We ran rVV10 on Pb2ZnCl6 (I4/mmm) and found that its calculated smallest valence-to-conduction band gap at the same k-point is 2.888 eV.